Simulation summary

MgTiN2(10-10) surface (No. 194) by r2SCAN meta-GGA -> specific surface energy 2.4 J m⁻²
ScNbP (No. 62) by r2SCAN meta-GGA -> total magnetic moment per atom 0.0 μB/atom